Computed values

At the LDA level, neutral Co_Si (site 2 of 3) in Pt3CoCa2Si4 (P-4m2, No. 115) (30-site supercell) shows a density of states within about 0.4 eV of the Fermi level of 0.614 states/eV per atom, a spin polarisation near the Fermi level of -7.66 % and a largest spin moment on one atom of 1.265 μB.
According to r²SCAN, Ir substituting for Cr in TaCr2 (Fd-3m) (1 in 16) has a density of states within about 0.4 eV of the Fermi level of 1.049 states/eV per atom.
At the r²SCAN level, Al8Pt2RhIr5 (Fmmm, No. 69) shows a density of states within about 0.4 eV of the Fermi level of 0.239 states/eV per atom and an energy of mixing from Rh3PtAl4 and Ir3PtAl4 in the Pmmm structure of 0.582 meV/atom.
At the BEEF-vdW level, Zn10Ti5Zr3Hf2 (I4mm, No. 107) shows a density of states within about 0.4 eV of the Fermi level of 0.661 states/eV per atom.
At the LDA level, Au_Ti in Pd2Ti (I4/mmm, No. 139) (11.1% Au substitution) shows a density of states within about 0.4 eV of the Fermi level of 0.617 states/eV per atom.
According to HISS, La2Au4AgGa3 (C222) has a density of states within about 0.4 eV of the Fermi level of 0.446 states/eV per atom.
At the MS0 level, Ti_Nb in Al3PdNb2 (P63/mmc, No. 194) (1 out of 12) shows a density of states within about 0.4 eV of the Fermi level of 0.464 states/eV per atom.
According to r2SCAN+SOC, Bi_Te (next to 3 Ir) in Ir2RhTe6 (C2/m, No. 12) (8.33% Bi substitution) has a density of states within about 0.4 eV of the Fermi level of 0.345 states/eV per atom.
According to HISS, neutral Y_i in Al3GaZn4Y2 (P-4m2, No. 115) (30-site supercell) has a density of states within about 0.4 eV of the Fermi level of 0.243 states/eV per atom.
At the r2SCAN+rVV10 level, InCuNi2 (I-4m2, No. 119) shows a density of states within about 0.4 eV of the Fermi level of 0.721 states/eV per atom.
According to HSE06, neutral V_Cu (site 2 of 2) in AlCuPt (P-3m1, No. 164) (36-site supercell) has a density of states within about 0.4 eV of the Fermi level of 0.277 states/eV per atom.
According to LDA, Ti_Sc (site 2 of 2) in Sc6AsS5 (C2/m, No. 12) (16.7% Ti substitution) has a density of states within about 0.4 eV of the Fermi level of 0.470 states/eV per atom.